We ran LDA on ZrSiO4 in I41/amd and found that its calculated Eg^dir is 5.06 eV.
When lithium cesium sulfate (CsLiSO4) in Pnma is calculated with PBE, the calculated Eg^dir is 5.15 eV.